the (111) cubic BaSrGaNbO6 surface (F-43m) was studied in r²SCAN, where its surface formation energy equals 1.4 J/m2.
Within r²SCAN, the (110) cubic Ta3Ru surface (Fm-3m) is found to have a surface formation energy of 2.8 J/m2.
Within r²SCAN, the (10-17) rhombohedral LaInSn3Se5 surface (R3m) (remark: perhaps lowered by a distortion) is found to have a surface formation energy of 0.3 J/m2.
Within r²SCAN+rVV10, the (001) triclinic SiAsS surface (P-1) is found to have a surface formation energy of 0.1 J/m2.
Within r²SCAN, the (01-11) trigonal PbGe2O6 surface (P321) is found to have a surface formation energy of 1.3 J/m2.
The (0001) surface of NaGaSnP2 (P63mc) was studied in r²SCAN+rVV10 (remark: may be polar), where its surface formation energy equals 1.0 J/m2.
Within r²SCAN, the (100) tetragonal ZnSiAs2 surface (P-4m2) (remark: may be polar) is found to have a surface formation energy of 0.8 J/m2.
the (101) tetragonal CO2 surface (P42/mnm) was studied in r²SCAN, where its surface formation energy equals 0.0 J/m2.
the (4-3-11) rhombohedral HgIn2Te4 surface (R3) was studied in r²SCAN+rVV10 (remark: perhaps lowered by a distortion), where its surface formation energy equals 0.4 J/m2.
The (001) surface of Hf4N5 (I4/m) was studied in r²SCAN, where its surface formation energy equals 1.4 J/m2.
Within r²SCAN, the (02-21) rhombohedral YBiAl2O6 surface (R3) is found to have a surface formation energy of 1.3 J/m2.
the (111) cubic BeCl2 surface (Pa-3) was studied in r²SCAN, where its surface formation energy equals 0.3 J/m2.
Within r²SCAN+rVV10, a (101) slab of triclinic (C2H6)(CH4)(HCl)2(PBrF2) (P-1) (remark: perhaps lowered by a distortion) is found to have a surface formation energy of 0.1 J/m2.
Within r²SCAN+U, the (110) tetragonal Li2MnF4 surface (P4122) is found to have a surface formation energy of 0.5 J/m2.
The (001) surface of Sc5Te4Se (I4/mmm) was studied in r²SCAN+rVV10, where its surface formation energy equals 0.3 J/m2.
A (111) slab of triclinic (NO)(B2F7) (P1) was studied in r²SCAN+rVV10 (remark: may be polar), where its surface formation energy equals 0.3 J/m2.